Computed values

At the r²SCAN level, Hf5Pt3 [P-4m2] (+3% uniaxial strain along [001], other dimensions held) shows a computed energy band gap of 0.00 eV.